- OH-terminated amorphous Al2O3 (7.2 OH nm⁻²), reaction WF6 → WF5* + F* at a full inhibitor layer of acetic acid (bound by AcOH + OH* → C2H3O2* + H2O; 5.4 per nm²), A = 1.11 nm² per cell: ωB97M-V//r2SCAN+rVV10 (remark: not checked against measurements; one patch of a glass that a learned potential made; other bonds change too; the reference layer relaxed to a lower form; the slab has a lower form) energy change of reaction from isolated reactants to adsorbed products 0.17 eV
- OH-terminated amorphous TiO2 (4.1 OH nm⁻²), reaction O-H* + MoCp2H2 → O-MoH(C5H5)2* + H2 (MoCp2H2 = bis(cyclopentadienyl)dihydridomolybdenum), A = 1.46 nm² per cell: r2SCAN+rVV10 (remark: not checked against measurements; one patch of a glass that a learned potential made) energy change of reaction from isolated reactants to adsorbed products -0.48 eV, ΔEr for non-interacting reactants going to non-interacting products -0.42 eV, desorption energy of the gaseous by-product 0.06 eV
- amorphous Si3N4 with surface densities of 4.3 NH2 and 4.3 NH per nm², reaction N-H* + Hf(NO3)4 → N-Hf(NO3)3* + HNO3, A = 1.16 nm² per cell: ωB97M-V//r2SCAN+rVV10 (remark: not checked against measurements; its edge-sharing tetrahedra may be unusually reactive; one patch of a glass that a learned potential made; the slab has a lower form) energy change of reaction from isolated reactants to adsorbed products -0.91 eV, ΔEr for non-interacting reactants going to non-interacting products -0.38 eV, desorption energy of the gaseous by-product 0.53 eV
- OH-terminated disordered RuO2 layer on Ru(0001) at 3.8 OH/nm², modelling native ruthenium oxide, reaction O-H* + Ru(tmm)(CO)3 → O-Ru(CO)3(tmm·H)* (Ru(tmm)(CO)3 = tricarbonyl(trimethylenemethane)ruthenium) at a full inhibitor layer of bis(dimethylamino)dimethylsilane (bound by SiMe2(NMe2)2 + H* → SiC4H12N* + C2H7N; 1.9 per nm²), less one molecule per cell,, A = 1.57 nm² per cell: r2SCAN+rVV10 (remark: not checked against measurements; one patch of a glass that a learned potential made; other bonds change too) energy change of reaction from isolated reactants to adsorbed products -1.13 eV
- cyclo[C(CHC)CCHCHCH]* + O* → cyclo[C(CHC)CCCHCH]* + OH* on Rh(211): rev-vdW-DF2 (remark: not checked against measurements) ΔEr (each adsorbed species calculated separately) -0.01 eV
- the reaction HCHO* → CH2* + O* on W(110): optB88-vdW//rev-vdW-DF2 (remark: not checked against measurements) ΔEr (each adsorbed species calculated separately) -1.68 eV
- bare Mo(110), reaction EtI → C2H5* + I* (EtI = iodoethane), 1.12 nm² cell: optB88-vdW//r2SCAN+rVV10 (remark: not checked against measurements) energy change of reaction from isolated reactants to adsorbed products -3.26 eV
- Ru(0001) with 1.0×10¹⁴ Cl/cm² on its terrace, etch step *RuO2Cl + *Cl → RuO2Cl2(g) (the Ru is an adatom, and takes Cl from the terrace), surface area of 1.01 nm² per cell: r2SCAN+rVV10 (remark: not checked against measurements; a structure isn't fully relaxed; the initial surface has a lower form) E(adsorbed product, lowest form found) − E(reactant state) 0.35 eV
- splitting of chemisorbed Al(C2H5)F2 into adsorbed Al(C2H5)F and a fluorine adatom on Al-terminated Al3Ta(110): r2SCAN+rVV10//rev-vdW-DF2 (remark: this method puts whole depositions too far uphill) ΔEr (each adsorbed species calculated separately) 0.81 eV
- phosphosilicate glass with one P to eight Si (modelled as Si32P4O74), reaction P=O + HF → P(F)-OH of one molecule with one P=O bond, at one 1.45 Å bond picked for a low product, with the attacked P bonded to 4 O, and the double bond's O to 1 P: PBE0-D3(BJ) on r2SCAN+rVV10 geometries (remark: the same calculation in r2SCAN+rVV10 missed its lab check on reaction energies; the glass is a bond-switching model) energy of reaction from the separated gas molecule and glass, negative when energetically favored -0.34 eV
- CNH* → NH* + C* on Co(0001): optB88-vdW//rev-vdW-DF2 (remark: not checked against measurements) ΔEr (each adsorbed species calculated separately) -0.23 eV
- NH2-covered SiO2(101) in the α-cristobalite phase with an areal density of 4.9 NH2/nm², reaction N-H* + SiMe3(NMe2) → N-SiMe3* + HNMe2 (SiMe3(NMe2) = (dimethylamino)trimethylsilane), A = 1.63 nm² per cell: ωB97M-V//r2SCAN+rVV10 (remark: not checked against measurements; the slab has a lower form; the surface is metastable, as it has a lower form) energy change of reaction from isolated reactants to adsorbed products -0.89 eV, ΔEr for non-interacting reactants going to non-interacting products -0.45 eV, desorption energy of the gaseous by-product 0.43 eV
- reaction Ni(dmap)2* → Ni(dmap)* + dmap* on Ni-terminated δ-Ni2Si(100) (axes b < a < c), dmap: 1-dimethylamino-2-propoxide: RPBE//rev-vdW-DF2 (remark: this method puts whole depositions too far uphill) ΔEr (each adsorbed species calculated separately) -1.87 eV
- the reaction AlBrI* → AlBr* + I* on Al-terminated Al3Ti(110): optB88-vdW//rev-vdW-DF2 (remark: this method puts whole depositions too far uphill) ΔEr (each adsorbed species calculated separately) 0.27 eV
- bare TiN(100) slab, reaction Ru(PhEt)(Et-chd) → Ru(PhEt)* + Et-chd* (Ru(PhEt)(Et-chd) = (1-ethyl-1,4-cyclohexadiene)(ethylbenzene)ruthenium), A = 1.16 nm² per cell: RPBE//r2SCAN+rVV10 (remark: not checked against measurements; other bonds change too) energy change of reaction from isolated reactants to adsorbed products 0.05 eV
- transfer of one hydrogen atom from adsorbed Mo(NH3)Br to the Mo/N-terminated β-Mo2N(001) surface to leave adsorbed Mo(NH2)Br: rev-vdW-DF2 (remark: this method puts whole depositions too far uphill; the program warned about an electronic state) ΔEr (each adsorbed species calculated separately) -0.97 eV
- reaction cyclo[C(C)CCHCHCH]* → CHCHCHC(C)C* on Ni/Si-terminated NiSi(111): r2SCAN+rVV10//rev-vdW-DF2 (remark: not checked against measurements; the surface itself rearranges) ΔEr (each adsorbed species calculated separately) 1.19 eV
- splitting of chemisorbed SiF2N(CH3)2 into adsorbed SiFN(CH3)2 and a fluorine adatom on Si-terminated NiSi2(111): r2SCAN+rVV10//rev-vdW-DF2 (remark: not checked against measurements) ΔEr (each adsorbed species calculated separately) -0.04 eV
- PH(ad) → H(ad) + P(ad) on PtSi(011) (Si termination, b < a < c): r2SCAN+rVV10//rev-vdW-DF2 (remark: not checked against measurements) ΔEr (each adsorbed species calculated separately) -0.30 eV
- elementary step *SiH2N(C(CH3)(NCH3))(CH3) → *SiHN(C(CH3)(NCH3))(CH3) + *H over IrSi(011) (Si-terminated, cell with b < a < c): RPBE//rev-vdW-DF2 (remark: not checked against measurements) ΔEr (each adsorbed species calculated separately) -0.44 eV
- the reaction Mo((CH3)3CN)2(N(CH3)2)* → Mo((CH3)3CN)2* + N(CH3)2* on Si-terminated tetragonal MoSi2(112): RPBE//rev-vdW-DF2 (remark: this method puts whole depositions too far uphill) ΔEr (each adsorbed species calculated separately) -0.71 eV
- the reaction CH3C(NH)NH2* → CH3C(N)NH2* + H* on Al/Co-terminated CoAl(110): optB88-vdW//rev-vdW-DF2 (remark: not checked against measurements) ΔEr (each adsorbed species calculated separately) -0.89 eV
- Al(CH3)2ClI* + TiI3* ⟶ Ti(CH3)I3* + Al(CH3)ClI* step at the Al-terminated γ-TiAl (110) slab: r2SCAN+rVV10//rev-vdW-DF2 (remark: this method puts whole depositions too far uphill; the slab's lower magnetic state isn't used) ΔEr (each adsorbed species calculated separately) -0.53 eV
- the reaction TiBr4* + SiI3* → TiBr3* + SiBrI3* on Si-terminated C54-TiSi2(111): rev-vdW-DF2 (remark: this method puts whole depositions too far uphill) ΔEr (each adsorbed species calculated separately) 0.88 eV